First-principles data

DFT-r2SCAN gives a Zn atom (bonded to 4 O; 3.90 Å from the defect) at an O vacancy (charge +2; the missing O was bonded to 2 Ga and 1 Zn; nearest metals Ga at 2.0 Å, Ga at 2.4 Å, Zn at 2.7 Å, Ga at 3.5 Å and Ga at 3.7 Å) in non-crystalline Ga-Zn oxide of metal composition Ga:Zn = 1:1 (remark: such values missed their lab check; a learned potential made the glass) a quadrupole coupling C_Q of ⁶⁷Zn of 5.1 MHz and a field-gradient asymmetry η of 0.64.
DFT-PBEsol gives one Ni adatom on the Rh(111) surface biaxially compressed by 3% (remark: not checked against measurements; functionals disagree on its spin) a hopping diffusion barrier in the easiest direction of 0.152 eV.
optB88-vdW//rev-vdW-DF2 predicts that the reaction MoH2Cp2* → MoH2(Cp)* + (Cp)* on Si-terminated tetragonal MoSi2(112) precovered with 19.4 Mo per nm² (supercell area of 1.65 nm²) (remark: the same calculation in rev-vdW-DF2 missed its lab check on clean surfaces' barriers; the surface itself rearranges; the clean surface's value is doubtful; DFT didn't follow the whole path) has an energy of the transition state less that on the clean surface, both relative to the gas of -3.60 eV.
HSE06-D3(BJ)//r²SCAN+rVV10 predicts that the etch step (*Si)3SiF + Br(g) → (*Si)2SiBrF + *Si• (Br• breaking the Si-Si back bond) on mono-F-terminated Si(111), one F per top-layer Si (1.15 nm² supercell) (remark: not checked against measurements; its electronic state is in doubt; without the halogen atom's spin-orbit coupling) has a reaction energy (from the separated reactants to the product) of -1.01 eV.
B3LYP-D4/C-PCM predicts that the second transition state in the aqueous cleavage of the Si-Cl bond of Si(SiH3)3-Cl (a cluster model of silicon after a halogen's etch) by HF (2 further explicit waters, etchant at 1 mol/L, associative path; at this point: Si-Cl breaks and H transfer) has a Si-Cl distance (bond to the leaving group) of 3.133 Å and a magnitude of the imaginary frequency of 83 cm-1.
DFT-PBEsol gives perovskite SrZrO3 with 1 Mg for Zr and 1 O vacancy in 8 formula units (lowest arrangement found, stress-free, space group P1, pseudocubic axes a ≤ b ≤ c) (remark: the same calculation in r2SCAN+rVV10 missed its lab check; the cell is polar, so this may be a frozen ferroelectric's response) a soft-mode frequency along a of 205 cm-1, a soft-mode frequency along b of 195 cm-1, a soft-mode frequency along c of 215 cm-1, a soft-mode share of the ionic permittivity along a of 0.08, a soft-mode share of the ionic permittivity along b of 0.13 and a soft-mode share of the ionic permittivity along c of 0.16.
r²SCAN-D4/SMD//B3LYP-D4 with 12 explicit outer waters predicts that aqueous complex formation ([Co(H2O)6]^2+ + C6H12NO4^- = [Co(C6H12NO4)(H2O)2]^+ + 4 H2O) (ligand, in any protonation state: bicinate) (remark: the same calculation in ωB97M-V/SMD missed its lab check; the method's mean absolute error on like measurements is 2.9 log units) has a log10 of the binding constant at 25 °C of 12.3.
ωB97M-V/SMD//B3LYP-D4 predicts that Ge–Si bond oxidation in GeH2(OH)-SiH3 (SiGe model cluster) by aqueous ClO⁻ (microsolvated by 3 additional H2O, etchant at 1 M, multistep oxidative route, not the lowest identified) (remark: this method missed its lab check; only the oxidant's O transfer was searched, and its Cl transfer may be much faster; ωB97M-V's barriers for Ge and SiGe are far above those from measured etch rates) has a Gibbs energy barrier at 25 °C (largest rise from the reactants or any minimum reached first) of 50.0 kJ/mol.